DFT results

| Compound | System | Method | Remark | Lowest-formation-energy charge state with the Fermi level at the valence band edge of amorphous La2O3 [e] | Thermodynamically stable charge state for EF at the a-La2O3 CBM [e] |
|---|---|---|---|---|---|
| oxygen vacancy near the a-La2O3/a-SiO2 interface | a-La2O3 side, 4.9 Å from interface 1, site with 4 La nearest neighbors | TASK | one site in one model; shallow levels aren't counted; includes a wider rearrangement of the stack; the carrier is trapped on other atoms nearby; a lower structure may be missing | 2 | -2 |